Relaxed structures from a DFT study of C on Si's site next to N on C's site in SiC (P63mc)

They can include metastable forms and reference structures, such as a clean host or a free molecule. Learned potentials proposed many of the starting structures, and made any amorphous part.

A periodic cell (C200NSi199, charge +1), relaxed in HSE06:
400
Lattice="15.3642 0 0 -7.6821 13.3058 0 0 0 20.1129" pbc="T T T"
Si 0.001 -0.001 0.002
Si 3.073 0 -0.002
Si 12.291 -0.001 0
Si -1.535 2.66 -0.001
Si 1.537 2.66 -0.001
Si 10.754 2.661 -0.002
Si -3.073 5.323 0
Si 0.001 5.321 0
Si 3.071 5.32 -0.001
Si 9.218 5.323 -0.002
Si -4.61 7.986 -0.001
Si -1.537 7.985 0
Si 1.535 7.983 0
Si 4.607 7.982 0
Si 7.681 7.984 0
Si -6.146 10.646 0.002
Si -3.074 10.646 -0.001
Si -0.003 10.645 -0.001
Si 3.07 10.644 0
Si 6.144 10.644 0.002
C 0.005 0.001 1.891
C 3.076 0.003 1.888
C 6.147 0.002 1.885
C 9.22 0.001 1.884
C 12.295 0 1.888
C -1.532 2.661 1.888
C 1.539 2.66 1.888
C 4.611 2.662 1.885
C 7.684 2.663 1.882
C 10.758 2.662 1.885
C -3.071 5.324 1.887
C 0.003 5.321 1.89
C 3.072 5.321 1.888
C 6.147 5.324 1.884
C 9.221 5.325 1.885
C -4.608 7.988 1.888
C -1.536 7.987 1.89
C 1.536 7.983 1.888
C 4.609 7.984 1.887
C 7.684 7.987 1.888
C -6.143 10.649 1.891
C -3.073 10.648 1.888
C -0.002 10.646 1.888
C 3.072 10.645 1.887
C 6.148 10.646 1.891
Si 0.004 1.774 2.519
Si 3.077 1.776 2.517
Si 6.149 1.777 2.511
Si 9.221 1.776 2.511
Si 12.294 1.775 2.514
Si -1.535 4.436 2.516
Si 1.538 4.432 2.521
Si 4.612 4.437 2.513
Si 7.685 4.438 2.511
Si 10.757 4.437 2.513
Si -3.072 7.098 2.516
Si 0 7.097 2.517
Si 3.072 7.096 2.515
Si 6.147 7.099 2.513
Si 9.221 7.099 2.514
Si -4.608 9.762 2.519
Si -1.539 9.761 2.521
Si 1.535 9.758 2.515
Si 4.61 9.758 2.515
Si 7.686 9.761 2.519
Si -6.139 12.423 2.522
Si -3.069 12.422 2.517
Si 0.002 12.421 2.513
Si 3.075 12.42 2.513
Si 6.15 12.421 2.519
C 0.007 1.773 4.416
C 3.082 1.779 4.414
C 6.153 1.779 4.405
C 9.225 1.777 4.404
C 12.297 1.775 4.408
C -1.534 4.435 4.409
C 1.539 4.427 4.421
C 4.615 4.44 4.407
C 7.688 4.44 4.404
C 10.759 4.438 4.406
C -3.072 7.1 4.409
C -0.001 7.096 4.413
C 3.073 7.096 4.409
C 6.15 7.103 4.406
C 9.222 7.102 4.408
C -4.607 9.765 4.416
C -1.543 9.765 4.421
C 1.535 9.759 4.409
C 4.611 9.759 4.408
C 7.69 9.766 4.416
C -6.129 12.429 4.425
C -3.064 12.425 4.414
C 0.006 12.422 4.407
C 3.08 12.42 4.406
C 6.157 12.422 4.416
Si 0.013 0.003 5.041
Si 3.094 0.012 5.039
Si 6.157 0.007 5.027
Si 9.227 0.003 5.024
Si 12.299 0.002 5.028
Si 1.543 2.649 5.045
Si -1.532 2.662 5.029
Si 4.62 2.668 5.027
Si 7.691 2.667 5.023
Si 10.761 2.664 5.025
Si -3.07 5.324 5.027
Si 0.001 5.32 5.033
Si 3.077 5.321 5.03
Si 6.153 5.329 5.024
Si 9.224 5.327 5.025
Si -4.607 7.988 5.029
Si -1.538 7.987 5.033
Si 1.536 7.984 5.029
Si 4.61 7.984 5.027
Si 7.687 7.99 5.028
Si 0 10.649 5.03
Si 3.074 10.646 5.026
Si 6.148 10.646 5.029
Si -6.137 10.655 5.041
Si -3.08 10.657 5.045
C 3.122 0.029 6.945
C 6.165 0.01 6.917
C 9.234 0.004 6.911
C 12.305 0.001 6.917
C -1.527 2.659 6.918
C 4.627 2.673 6.917
C 7.696 2.67 6.909
C 10.766 2.665 6.913
C -3.068 5.326 6.915
C 0.004 5.315 6.922
C 3.076 5.317 6.918
C 6.156 5.334 6.911
C 9.227 5.33 6.913
C -4.607 7.993 6.918
C -1.541 7.991 6.922
C 1.535 7.983 6.917
C 4.609 7.983 6.914
C 7.689 7.996 6.917
C 3.072 10.645 6.914
C 6.144 10.644 6.917
C -6.136 10.666 6.941
C -0.003 10.651 6.918
C -7.659 13.304 6.941
C 1.548 2.632 6.954
C -3.093 10.67 6.954
Si 7.707 0.898 7.537
Si 10.769 0.891 7.54
Si 13.842 0.888 7.543
Si 3.084 3.542 7.543
Si 6.167 3.565 7.537
Si 9.232 3.557 7.539
Si 12.3 3.551 7.542
Si -1.534 6.211 7.544
Si 1.539 6.206 7.543
Si 4.614 6.209 7.541
Si 7.692 6.22 7.54
Si 10.762 6.216 7.542
Si -0.002 8.875 7.543
Si 3.072 8.87 7.542
Si 6.144 8.869 7.542
Si 9.226 8.883 7.543
Si -1.536 11.545 7.543
Si 1.538 11.536 7.541
Si 4.607 11.532 7.542
Si 7.672 11.526 7.549
Si 1.582 0.844 7.585
Si 4.666 0.92 7.566
Si 0.01 3.536 7.55
Si -3.078 8.886 7.55
Si -4.624 11.593 7.585
N 4.842 1.022 9.33
C 7.722 0.901 9.428
C 10.777 0.892 9.433
C 13.856 0.885 9.437
C 0.035 3.503 9.442
C 3.099 3.504 9.432
C 6.177 3.576 9.428
C 9.239 3.56 9.431
C 12.308 3.551 9.435
C -1.531 6.213 9.437
C 1.542 6.198 9.435
C 4.61 6.202 9.433
C 7.697 6.227 9.433
C 10.765 6.223 9.435
C -3.095 8.924 9.442
C -0.008 8.882 9.435
C 3.068 8.868 9.434
C 6.139 8.864 9.436
C 9.231 8.897 9.437
C 1.53 11.537 9.433
C 4.6 11.53 9.436
C 7.655 11.516 9.444
C -1.562 11.577 9.432
C 1.7 0.719 9.553
C -4.674 11.758 9.553
Si 6.163 0.055 10.013
Si 4.665 2.65 10.013
Si 7.706 2.676 10.05
Si 9.237 0.005 10.054
Si 1.581 2.609 10.084
Si -1.526 2.659 10.062
Si 10.769 2.666 10.056
Si -3.067 5.326 10.058
Si 0.012 5.307 10.057
Si 3.08 5.304 10.053
Si 6.159 5.337 10.054
Si 9.229 5.332 10.056
Si -4.606 7.995 10.062
Si -1.544 8.002 10.057
Si 1.531 7.981 10.055
Si 4.601 7.975 10.056
Si 7.681 7.993 10.06
Si 3.061 10.642 10.056
Si 6.118 10.629 10.063
Si 9.169 10.647 10.087
Si -3.096 10.71 10.084
Si -0.013 10.661 10.053
Si 4.617 13.301 10.06
Si 7.659 13.262 10.087
C -5.002 13.08 10.222
C -4.676 13.268 11.697
C 6.117 0.015 11.897
C 9.21 0.001 11.938
C 4.608 2.63 11.897
C 1.523 2.657 11.945
C 7.683 2.662 11.935
C 10.754 2.661 11.941
C 13.823 2.657 11.944
C -0.003 5.316 11.941
C 3.069 5.311 11.935
C 6.142 5.315 11.938
C 9.218 5.322 11.941
C 12.29 5.322 11.943
C -1.544 7.984 11.941
C 1.529 7.98 11.939
C 4.601 7.977 11.941
C 7.674 7.977 11.944
C 10.749 7.982 11.944
C -3.083 10.636 11.945
C -0.012 10.648 11.935
C 3.063 10.642 11.941
C 6.132 10.637 11.947
C 4.599 13.303 11.943
C 9.197 10.628 11.953
C 7.656 13.296 11.953
Si 3.053 1.754 12.496
Si -3.101 12.412 12.496
Si -0.016 1.772 12.577
Si 6.145 1.774 12.557
Si 9.217 1.775 12.569
Si 12.284 1.772 12.575
Si -1.541 4.434 12.574
Si 1.532 4.435 12.571
Si 4.604 4.42 12.552
Si 7.681 4.434 12.569
Si 10.753 4.435 12.573
Si -3.077 7.094 12.574
Si -0.006 7.093 12.569
Si 3.066 7.09 12.568
Si 6.136 7.088 12.572
Si 9.213 7.092 12.575
Si -4.62 9.746 12.577
Si 4.594 9.749 12.575
Si 7.658 9.74 12.584
Si -1.539 9.754 12.571
Si 1.527 9.756 12.568
Si -6.198 12.389 12.564
Si -0.016 12.422 12.552
Si 3.06 12.415 12.572
Si 6.118 12.407 12.584
C 3.068 1.748 14.405
C 6.143 1.773 14.445
C 4.603 4.423 14.445
C -6.147 12.419 14.443
C -3.099 12.428 14.405
C -0.015 12.42 14.445
C -0.009 1.769 14.46
C 9.215 1.773 14.459
C 12.286 1.771 14.464
C -1.541 4.432 14.463
C 1.532 4.429 14.458
C 7.679 4.433 14.459
C 10.751 4.434 14.463
C -3.078 7.095 14.463
C -0.006 7.093 14.46
C 3.066 7.09 14.459
C 6.138 7.091 14.462
C 9.212 7.094 14.464
C -4.618 9.753 14.46
C -1.545 9.758 14.458
C 1.527 9.756 14.459
C 4.6 9.752 14.465
C 7.671 9.753 14.468
C 3.064 12.416 14.462
C 6.136 12.412 14.468
Si 6.131 0 15.061
Si 9.209 -0.001 15.079
Si 4.602 2.649 15.061
Si 1.535 2.651 15.066
Si 7.679 2.66 15.079
Si 10.75 2.66 15.085
Si 13.82 2.66 15.087
Si -0.004 5.319 15.084
Si 3.069 5.316 15.079
Si 6.14 5.315 15.079
Si 9.214 5.319 15.085
Si 12.287 5.32 15.087
Si -1.542 7.982 15.084
Si 1.53 7.98 15.083
Si 4.602 7.978 15.086
Si 7.675 7.976 15.089
Si 10.749 7.978 15.087
Si -3.083 10.649 15.066
Si -0.008 10.645 15.079
Si 3.064 10.642 15.086
Si 6.134 10.638 15.092
Si 9.211 10.637 15.082
Si -4.615 13.303 15.07
Si 4.599 13.303 15.089
Si 7.672 13.304 15.082
C 1.538 2.655 16.955
C 4.601 2.655 16.951
C 7.677 2.659 16.964
C 10.751 2.66 16.97
C 13.825 2.658 16.97
C -0.002 5.32 16.969
C 3.07 5.319 16.964
C 6.14 5.319 16.965
C 9.215 5.321 16.97
C 12.289 5.321 16.971
C -1.54 7.983 16.969
C 1.533 7.982 16.968
C 4.604 7.98 16.97
C 7.677 7.981 16.972
C 10.751 7.983 16.97
C -3.078 10.65 16.955
C -0.005 10.645 16.964
C 3.067 10.643 16.97
C 6.14 10.642 16.974
C 9.213 10.645 16.965
C -4.614 13.303 16.955
C -1.547 13.302 16.951
C 1.53 13.303 16.965
C 4.604 13.303 16.972
C 7.68 13.301 16.965
Si 1.534 0.885 17.594
Si 4.604 0.885 17.59
Si 7.675 0.884 17.59
Si 10.749 0.886 17.599
Si 13.824 0.885 17.599
Si 0 3.545 17.594
Si 3.07 3.545 17.592
Si 6.139 3.544 17.59
Si 9.214 3.546 17.598
Si 12.289 3.547 17.601
Si -1.539 6.209 17.6
Si 1.534 6.207 17.598
Si 4.605 6.206 17.598
Si 7.678 6.206 17.599
Si 10.752 6.208 17.601
Si -3.076 8.873 17.594
Si -0.003 8.87 17.598
Si 3.068 8.868 17.6
Si 6.14 8.867 17.602
Si 9.214 8.869 17.599
Si -4.613 11.531 17.594
Si -1.541 11.532 17.592
Si 1.531 11.53 17.598
Si 4.603 11.529 17.602
Si 7.677 11.529 17.601
C 1.536 0.886 19.487
C 4.607 0.886 19.484
C 7.679 0.886 19.484
C 10.753 0.886 19.49
C 13.828 0.885 19.492
C 0.002 3.547 19.488
C 3.072 3.546 19.486
C 6.142 3.547 19.484
C 9.217 3.548 19.489
C 12.292 3.548 19.492
C -1.536 6.21 19.493
C 1.536 6.209 19.49
C 4.607 6.208 19.49
C 7.68 6.209 19.49
C 10.754 6.211 19.492
C -3.074 8.874 19.488
C -0.001 8.871 19.49
C 3.071 8.87 19.492
C 6.143 8.87 19.493
C 9.217 8.873 19.492
C -4.611 11.533 19.487
C -1.539 11.532 19.486
C 1.534 11.531 19.49
C 4.607 11.531 19.493
C 7.681 11.531 19.492
Si 6.144 0 20.109
Si 9.216 0 20.11
Si 4.608 2.66 20.109
Si 7.68 2.66 20.107
Si 6.144 5.321 20.11

A periodic cell (C200NSi199, net moment 1 μB), relaxed in HSE06:
400
Lattice="15.3642 0 0 -7.6821 13.3058 0 0 0 20.1129" pbc="T T T"
Si 0.001 -0.001 0.003
Si 3.072 0 -0.001
Si 12.291 -0.001 0.001
Si -1.535 2.66 0
Si 1.537 2.66 -0.001
Si 10.754 2.661 -0.002
Si -3.073 5.323 0
Si 0.001 5.321 -0.001
Si 3.071 5.32 -0.002
Si 9.218 5.323 -0.002
Si -4.61 7.986 0
Si -1.538 7.985 -0.001
Si 1.535 7.983 -0.001
Si 4.607 7.982 0
Si 7.681 7.984 0.001
Si -6.146 10.646 0.003
Si -3.074 10.647 -0.001
Si -0.003 10.645 -0.002
Si 3.07 10.644 0
Si 6.144 10.644 0.003
C 0.005 0.001 1.892
C 3.076 0.003 1.889
C 6.147 0.002 1.885
C 9.22 0.001 1.884
C 12.295 0 1.888
C -1.532 2.661 1.888
C 1.539 2.66 1.888
C 4.611 2.662 1.885
C 7.684 2.663 1.882
C 10.758 2.663 1.885
C -3.071 5.324 1.887
C 0.002 5.322 1.888
C 3.073 5.321 1.887
C 6.147 5.324 1.884
C 9.221 5.325 1.885
C -4.608 7.988 1.888
C -1.536 7.987 1.888
C 1.536 7.984 1.887
C 4.609 7.984 1.886
C 7.684 7.987 1.888
C -6.143 10.65 1.892
C -3.073 10.648 1.888
C -0.001 10.646 1.887
C 3.073 10.645 1.886
C 6.148 10.646 1.891
Si 0.004 1.774 2.521
Si 3.076 1.776 2.52
Si 6.149 1.776 2.513
Si 9.221 1.776 2.512
Si 12.295 1.775 2.515
Si -1.534 4.436 2.516
Si 1.538 4.432 2.521
Si 4.612 4.437 2.514
Si 7.685 4.438 2.512
Si 10.757 4.437 2.514
Si -3.072 7.099 2.516
Si 0 7.097 2.517
Si 3.073 7.096 2.515
Si 6.147 7.099 2.514
Si 9.221 7.1 2.515
Si -4.608 9.762 2.521
Si -1.539 9.761 2.521
Si 1.536 9.758 2.515
Si 4.61 9.759 2.516
Si 7.686 9.762 2.521
Si -6.139 12.423 2.527
Si -3.07 12.422 2.52
Si 0.002 12.421 2.514
Si 3.076 12.42 2.514
Si 6.151 12.421 2.521
C 0.007 1.774 4.416
C 3.082 1.778 4.415
C 6.153 1.779 4.405
C 9.225 1.777 4.404
C 12.297 1.775 4.407
C -1.533 4.436 4.409
C 1.54 4.429 4.418
C 4.615 4.44 4.406
C 7.688 4.44 4.404
C 10.759 4.438 4.406
C -3.072 7.1 4.409
C 0 7.097 4.411
C 3.074 7.097 4.408
C 6.15 7.103 4.406
C 9.222 7.102 4.407
C -4.607 9.765 4.416
C -1.541 9.765 4.418
C 1.536 9.759 4.408
C 4.612 9.76 4.408
C 7.691 9.767 4.416
C -6.129 12.429 4.427
C -3.065 12.425 4.415
C 0.007 12.422 4.406
C 3.08 12.42 4.406
C 6.158 12.423 4.416
Si 0.014 0.004 5.048
Si 6.156 0.006 5.029
Si 9.227 0.003 5.025
Si 12.3 0.002 5.03
Si -1.531 2.661 5.032
Si 1.543 2.651 5.048
Si 4.619 2.668 5.029
Si 7.691 2.667 5.025
Si 10.762 2.664 5.027
Si -3.069 5.325 5.029
Si 0.002 5.32 5.033
Si 3.077 5.322 5.031
Si 6.152 5.329 5.025
Si 9.224 5.328 5.027
Si -4.607 7.989 5.032
Si -1.537 7.987 5.033
Si 1.537 7.984 5.03
Si 4.611 7.985 5.028
Si 7.687 7.991 5.03
Si 0.001 10.649 5.031
Si 3.075 10.646 5.028
Si 6.149 10.647 5.032
Si -6.136 10.655 5.048
Si -3.079 10.656 5.048
Si 3.093 0.012 5.052
C 0.025 0.002 6.942
C 6.166 0.009 6.914
C 9.234 0.004 6.91
C 12.304 0 6.916
C 1.548 2.638 6.947
C -1.528 2.659 6.918
C 4.627 2.675 6.914
C 7.696 2.67 6.91
C 10.766 2.665 6.913
C -3.068 5.326 6.915
C 0.004 5.316 6.921
C 3.077 5.319 6.917
C 6.156 5.335 6.91
C 9.227 5.331 6.913
C -4.607 7.993 6.918
C -1.54 7.991 6.921
C 1.535 7.983 6.917
C 4.61 7.985 6.914
C 7.689 7.995 6.916
C 3.074 10.645 6.914
C 6.146 10.645 6.917
C -6.132 10.666 6.942
C -3.088 10.667 6.947
C -0.001 10.651 6.917
C 3.122 0.029 6.953
Si 7.706 0.897 7.54
Si 10.769 0.89 7.542
Si 3.083 3.543 7.544
Si 6.165 3.564 7.54
Si 9.232 3.557 7.54
Si 12.302 3.551 7.544
Si -1.533 6.212 7.545
Si 1.54 6.206 7.543
Si 4.614 6.21 7.542
Si 7.692 6.221 7.542
Si 10.762 6.218 7.544
Si -0.001 8.876 7.543
Si 3.072 8.871 7.543
Si 6.146 8.872 7.545
Si -1.536 11.545 7.544
Si 1.539 11.536 7.542
Si 4.61 11.532 7.545
Si 1.583 0.854 7.607
Si 4.667 0.921 7.571
Si 13.842 0.886 7.551
Si 0.012 3.536 7.551
Si -3.078 8.888 7.551
Si 9.224 8.885 7.551
Si 7.678 11.53 7.558
Si -4.615 11.589 7.607
N 4.875 1.041 9.318
C 7.727 0.901 9.429
C 10.774 0.891 9.434
C 13.841 0.882 9.441
C 0.034 3.505 9.44
C 3.103 3.508 9.431
C 6.18 3.581 9.429
C 9.24 3.561 9.432
C 12.308 3.551 9.436
C -1.53 6.214 9.437
C 1.543 6.197 9.434
C 4.611 6.204 9.433
C 7.695 6.224 9.434
C 10.766 6.223 9.436
C -3.094 8.922 9.44
C -0.008 8.883 9.434
C 3.067 8.868 9.434
C 6.138 8.865 9.437
C 9.22 8.885 9.441
C 1.533 11.537 9.433
C 4.6 11.529 9.437
C 7.656 11.517 9.446
C -1.557 11.579 9.431
C 1.651 0.737 9.545
C -4.683 11.707 9.545
Si 6.164 0.057 10.012
Si 4.667 2.65 10.012
Si 7.706 2.676 10.048
Si 9.238 0.006 10.054
Si 1.583 2.593 10.071
Si -1.524 2.652 10.06
Si 10.769 2.665 10.055
Si -3.066 5.327 10.057
Si 0.011 5.303 10.055
Si 3.082 5.301 10.051
Si 6.16 5.337 10.054
Si 9.229 5.334 10.055
Si -4.611 7.999 10.06
Si -1.548 8.004 10.055
Si 1.53 7.981 10.054
Si 4.602 7.978 10.056
Si 7.682 7.992 10.059
Si 3.064 10.643 10.056
Si 6.128 10.635 10.062
Si -3.11 10.72 10.071
Si -0.014 10.664 10.051
Si 9.191 10.657 10.081
Si 4.616 13.302 10.059
Si 7.679 13.277 10.081
C -5.049 13.052 10.246
C -4.687 13.262 11.75
C 6.123 0.015 11.896
C 9.213 0.001 11.939
C 4.61 2.635 11.896
C 1.53 2.652 11.941
C 7.685 2.663 11.935
C 10.756 2.661 11.941
C 13.825 2.657 11.944
C -3.073 5.323 11.943
C -0.002 5.315 11.94
C 3.069 5.311 11.935
C 6.143 5.318 11.939
C 9.219 5.324 11.941
C -1.544 7.986 11.94
C 1.529 7.98 11.939
C 4.6 7.977 11.942
C 7.673 7.977 11.945
C 10.75 7.984 11.944
C -3.084 10.644 11.941
C -0.012 10.648 11.935
C 3.062 10.641 11.942
C 6.13 10.636 11.948
C 4.599 13.302 11.945
C 9.194 10.627 11.957
C 7.654 13.294 11.957
Si 3.061 1.734 12.494
Si 4.605 4.418 12.549
Si -3.114 12.43 12.494
Si -0.018 12.425 12.549
Si -0.009 1.764 12.571
Si 6.144 1.774 12.553
Si 9.218 1.775 12.567
Si 12.288 1.77 12.572
Si -1.539 4.431 12.571
Si 1.534 4.426 12.565
Si 7.682 4.435 12.567
Si 10.754 4.435 12.57
Si -3.078 7.097 12.57
Si -0.007 7.093 12.566
Si 3.066 7.088 12.566
Si 6.137 7.09 12.571
Si 9.213 7.096 12.572
Si 7.664 9.746 12.58
Si -4.623 9.755 12.571
Si -1.546 9.761 12.565
Si 1.525 9.757 12.566
Si 4.596 9.75 12.573
Si -6.177 12.401 12.559
Si 3.062 12.415 12.571
Si 6.126 12.409 12.58
C 3.068 1.748 14.41
C 6.143 1.773 14.445
C 4.603 4.422 14.445
C -3.099 12.428 14.41
C -0.015 12.421 14.445
C -0.008 1.768 14.461
C 9.215 1.773 14.459
C 12.286 1.77 14.464
C -1.541 4.432 14.462
C 1.532 4.428 14.456
C 7.679 4.433 14.459
C 10.751 4.434 14.462
C -3.079 7.095 14.462
C -0.007 7.093 14.459
C 3.066 7.09 14.459
C 6.137 7.09 14.463
C 9.212 7.095 14.464
C -4.619 9.755 14.461
C -1.546 9.758 14.456
C 1.526 9.756 14.459
C 4.598 9.752 14.465
C 7.669 9.751 14.469
C -6.157 12.413 14.455
C 3.063 12.415 14.463
C 6.133 12.412 14.469
Si 6.128 0 15.059
Si 1.536 2.648 15.063
Si 4.6 2.647 15.059
Si 7.678 2.659 15.076
Si 10.751 2.659 15.083
Si 13.823 2.658 15.084
Si -0.004 5.318 15.081
Si 3.069 5.314 15.075
Si 6.138 5.314 15.076
Si 9.214 5.32 15.083
Si 12.288 5.321 15.084
Si -1.543 7.983 15.081
Si 1.53 7.98 15.08
Si 4.601 7.978 15.084
Si 7.674 7.978 15.087
Si 10.749 7.982 15.084
Si -0.01 10.646 15.075
Si 3.063 10.641 15.084
Si 6.134 10.639 15.089
Si 9.208 10.64 15.082
Si -3.085 10.652 15.063
Si -4.622 13.299 15.068
Si 1.525 13.304 15.076
Si 4.6 13.302 15.087
Si 7.673 13.3 15.082
C 1.537 2.655 16.956
C 4.601 2.655 16.952
C 7.677 2.659 16.963
C 10.751 2.66 16.969
C 13.825 2.658 16.97
C -0.002 5.32 16.967
C 3.07 5.318 16.964
C 6.14 5.318 16.964
C 9.215 5.321 16.969
C 12.289 5.321 16.97
C -1.54 7.983 16.967
C 1.532 7.982 16.967
C 4.604 7.98 16.97
C 7.677 7.98 16.972
C 10.751 7.983 16.97
C -3.079 10.649 16.956
C -0.006 10.645 16.964
C 3.067 10.643 16.97
C 6.139 10.641 16.974
C 9.212 10.643 16.969
C -4.615 13.303 16.958
C -1.547 13.303 16.952
C 1.529 13.304 16.964
C 4.603 13.304 16.972
C 7.677 13.302 16.969
Si 1.533 0.884 17.594
Si 4.603 0.884 17.589
Si 7.674 0.884 17.589
Si 10.749 0.885 17.598
Si 13.824 0.885 17.6
Si 0 3.544 17.593
Si 3.07 3.544 17.59
Si 6.138 3.543 17.589
Si 9.214 3.546 17.596
Si 12.289 3.547 17.599
Si -1.538 6.209 17.598
Si 1.534 6.207 17.595
Si 4.605 6.206 17.596
Si 7.677 6.206 17.598
Si 10.752 6.209 17.599
Si -3.077 8.873 17.593
Si -0.004 8.871 17.595
Si 3.068 8.868 17.598
Si 6.141 8.868 17.601
Si 9.214 8.869 17.6
Si -4.614 11.531 17.594
Si -1.543 11.532 17.59
Si 1.531 11.53 17.596
Si 4.604 11.53 17.601
Si 7.677 11.529 17.601
C 1.536 0.886 19.489
C 4.607 0.886 19.484
C 7.678 0.886 19.484
C 10.753 0.886 19.49
C 13.828 0.886 19.493
C 0.001 3.547 19.488
C 3.072 3.546 19.486
C 6.142 3.547 19.484
C 9.217 3.548 19.489
C 12.292 3.548 19.491
C -1.536 6.21 19.491
C 1.536 6.209 19.489
C 4.607 6.208 19.489
C 7.68 6.209 19.49
C 10.754 6.21 19.491
C -3.074 8.873 19.488
C -0.001 8.871 19.489
C 3.071 8.87 19.491
C 6.143 8.87 19.493
C 9.217 8.872 19.493
C -4.611 11.532 19.489
C -1.539 11.532 19.486
C 1.534 11.531 19.489
C 4.607 11.531 19.493
C 7.68 11.531 19.494
Si 6.143 0 20.109
Si 9.216 0 20.11
Si 4.608 2.66 20.109
Si 7.68 2.66 20.107
Si 6.144 5.321 20.109
